Computed values

r2SCAN run on amorphous multicomponent oxide with In, Ga and Zn cations in a mole ratio of 2:3:1, O atom (bonded to 1 Ga and 2 Zn; 2.44 Å from the defect) at interstitial H (charge -1; as a hydroxyl; nearest metals Zn at 2.4 Å, Zn at 2.5 Å, In at 2.6 Å, Ga at 2.9 Å and Ga at 3.3 Å) (remark: not checked against measurements; a learned potential made the glass; metals trap two of the electrons, and in HSE06 such forms are almost never as stable as charge +1; includes a lasting rearrangement of the glass; without the cell's charged background, about 0.2 eV higher per unit of positive charge; with the core hole its sign may differ) finished: initial-state O 1s binding-energy shift (relative to its element's mean in the defect-free film) = -0.88 eV, initial-state O 1s binding-energy shift (relative to the same atom without the defect) = -0.40 eV